First-principles data

crystal	space group	system	functional	result	lab value
D022 VAl3	I4/mmm	-2.4% uniaxial strain along [110]	MACE-MPA-0 (machine-learned potential)	strain energy per atom 7.704 meV/atom; stress along the uniaxial loading direction (positive for tension) -7.511 GPa	-
ZnO	F-43m	-	PBE+SOC	calculated band-gap energy 0.80 eV	band gap 3.27 eV (zinc blende)